In experiments on bulk Si (phase not stated), the smallest direct gap is 3.4 eV (4.2 K, at the Γ point). With HISS, we obtain for a (1 1 0)-oriented surface of Si (C2/m, No. 12) (H-capped slab of thickness 10.8 Å) a calculated minimum direct band gap of 3.094 eV.
With WC, we obtain for a (1 0 0)-oriented surface of In<sub>5</sub>AsSb<sub>4</sub> (I-4, No. 82) (film thickness 5.1 Å) a calculated minimum direct band gap of 0.497 eV.